Computed values

Calculations on the cesium copper tin sulfide Cs₂Cu₂SnS₄ in Fddd with r²SCAN yield a r2SCAN coherence fraction κ_C/(κ_P + κ_C) at 300 K of 23 %, a mean phonon Γ/ω (r2SCAN, 300 K) of 5.2 %, a largest eigenvalue of κ_lat (r2SCAN, phonon BTE, T = 300 K) of 0.80 W m-1 K-1, a phonon mean free path at which the normalized cumulative κ_L reaches 0.5 (BTE with r2SCAN, T = 300 K) of 7.4 nm, a κ_L (avg., isotopically pure, 300 K, r2SCAN-BTE) of 0.50 W m-1 K-1 and a fractional four-phonon contribution to the inverse lifetime of heat-carrying phonons at 300 K from Boltzmann transport theory at the r2SCAN level of 15 %. Calculations on BaCuSi₂P₃ in P2₁/m with r²SCAN yield a r2SCAN coherence fraction κ_C/(κ_P + κ_C) at 300 K of 6 %, a r2SCAN Boltzmann-transport lattice thermal conductivity anisotropy (highest/lowest direction) at 300 K of 1.66, a smallest principal value of the lattice thermal conductivity tensor at 300 K from the Boltzmann transport equation with r²SCAN of 1.26 W m-1 K-1, a mean phonon Γ/ω (r2SCAN, 300 K) of 1.7 %, a largest eigenvalue of κ_lat (r2SCAN, phonon BTE, T = 300 K) of 2.09 W m-1 K-1 and a phonon mean free path at which the normalized cumulative κ_L reaches 0.5 (BTE with r2SCAN, T = 300 K) of 12.8 nm. With r²SCAN, we obtain for the rubidium zinc arsenide RbZn₄As₃ in P4/mmm a r2SCAN coherence fraction κ_C/(κ_P + κ_C) at 300 K of 11 %, a mean phonon Γ/ω (r2SCAN, 300 K) of 6.4 %, a largest eigenvalue of κ_lat (r2SCAN, phonon BTE, T = 300 K) of 2.00 W m-1 K-1, a phonon mean free path at which the normalized cumulative κ_L reaches 0.5 (BTE with r2SCAN, T = 300 K) of 9.5 nm, a κ_L (avg., isotopically pure, 300 K, r2SCAN-BTE) of 1.52 W m-1 K-1 and a fractional four-phonon contribution to the inverse lifetime of heat-carrying phonons at 300 K from Boltzmann transport theory at the r2SCAN level of 16 %. Calculations on the lead zirconium sulfide PbZrS₃ in Pnma with r²SCAN yield a r2SCAN coherence fraction κ_C/(κ_P + κ_C) at 300 K of 13 %, a r2SCAN Boltzmann-transport lattice thermal conductivity anisotropy (highest/lowest direction) at 300 K of 5.00, a smallest principal value of the lattice thermal conductivity tensor at 300 K from the Boltzmann transport equation with r²SCAN of 0.53 W m-1 K-1, a mean phonon Γ/ω (r2SCAN, 300 K) of 4.7 %, a largest eigenvalue of κ_lat (r2SCAN, phonon BTE, T = 300 K) of 2.65 W m-1 K-1 and a phonon mean free path at which the normalized cumulative κ_L reaches 0.5 (BTE with r2SCAN, T = 300 K) of 9.9 nm.